DFT results

SrPS4 [P-1, #2] was studied in PBEsol, where its computed smallest direct gap equals 2.214 eV.
Rb2PdSSe [Cmc21, #36] was studied in HSE06, where its computed smallest direct gap equals 2.523 eV.
Within r²SCAN, the (110) face of cesium silver bromide (Cs5AgBr4) [I4/mmm, #139] (3.6 Å slab) is found to have a computed smallest direct gap of 2.654 eV.
Within GW (G0W0@r2SCAN), the (100) face of cadmium mercury sulfide (CdHg2S3) [I-4m2, #119] (4.1 Å slab) is found to have a computed smallest direct gap of 3.301 eV.
The (100) surface of Sr2In2O5 [C2/m] (4.8 Å film) was studied in HSE06, where its computed smallest direct gap equals 3.010 eV.
Within PBEsol, diamond cubic tin(311) surface (7.9-Å-thick slab passivated with hydrogen) is found to have a computed smallest direct gap of 0.952 eV. When bulk Sn (α (gray tin), Fd-3m) is measured, the band gap is 0.0 eV (zero-gap).
Within HSE06, SiSn(100) surface [Pmna, #53] (8.3-Å-thick slab passivated with hydrogen) is found to have a computed smallest direct gap of 1.308 eV.
Within HSE03+SOC, the (110) face of Sc-Ta-Co-Bi compound ScTaCo2Bi2 [Pmn21, #31] (7.7 Å slab) is found to have a computed smallest direct gap of 0.405 eV.